First-principles data

Cu3AsS4 in P-43m, nitrogen incorporated on the sulfur sublattice, 1 of 16 replaced
functional: HSE06
remark: doubtful: it includes the strain energy of another functional's geometry
substitution energy E_sub: 2.32 eV

Nb3TaAsP3 in Cm, antimony incorporated on the phosphorus sublattice (site 5 of 6), 1 of 12 replaced
functional: MACE-MPA-0 (machine-learned potential)
substitution energy E_sub: 2.40 eV

HfMoGa6 in P4/mmm, Ta substituting for Hf, 1 in 4
functional: PBEsol
substitution energy E_sub: 0.89 eV

Al5NAs3Sb in Cm, silicon incorporated on the arsenic sublattice (site 1 of 3), 1 of 18 replaced
functional: HSE06
remark: doubtful: it includes the strain energy of another functional's geometry
substitution energy E_sub: 2.02 eV